Within r²SCAN+rVV10, LaSbTe (space group Pnma) is found to have a sunlight absorbed by an opaque piece of 54 %, a daylight through a 10 nm film of 49 %, a width of hyperbolic range of 0.00 eV and a mean interband ε2 from 800 to 2500 nm of 28.

Within r2SCAN meta-GGA, Ba3In2Ge3 (space group Cmcm) is found to have a sunlight absorbed by an opaque piece of 52 %, a daylight through a 10 nm film of 20 %, a width of hyperbolic range of 0.00 eV and a mean interband ε2 from 800 to 2500 nm of 15.

WSe2 (space group C2/m) was studied in r²SCAN+rVV10, where its sunlight absorbed by an opaque piece equals 64 %, its daylight through a 10 nm film equals 52 %, its width of hyperbolic range equals 0.00 eV and its mean interband ε2 from 800 to 2500 nm equals 13.

Within r²SCAN+rVV10, Au3SbTe (space group R3m) is found to have a sunlight absorbed by an opaque piece of 59 %, a daylight through a 10 nm film of 24 %, a width of hyperbolic range of 0.00 eV and a mean interband ε2 from 800 to 2500 nm of 4.6.

Within r2SCAN meta-GGA, Sr2Cu2O5 (space group Pbam) is found to have a sunlight absorbed by an opaque piece of 53 %, a daylight through a 10 nm film of 44 %, a width of hyperbolic range of 0.00 eV and a mean interband ε2 from 800 to 2500 nm of 18.

LaCoNi (space group P-6m2) was studied in r2SCAN meta-GGA, where its sunlight absorbed by an opaque piece equals 40 %, its daylight through a 10 nm film equals 17 %, its width of hyperbolic range equals 0.00 eV and its mean interband ε2 from 800 to 2500 nm equals 46.

Within r2SCAN meta-GGA, YPdP (space group Pnma) is found to have a sunlight absorbed by an opaque piece of 56 %, a daylight through a 10 nm film of 25 %, a width of hyperbolic range of 0.00 eV and a mean interband ε2 from 800 to 2500 nm of 10.

Within r2SCAN meta-GGA, Ba9Pb3N2 (space group P-3m1) is found to have a sunlight absorbed by an opaque piece of 58 %, a daylight through a 10 nm film of 30 %, a width of hyperbolic range of 0.00 eV and a mean interband ε2 from 800 to 2500 nm of 11.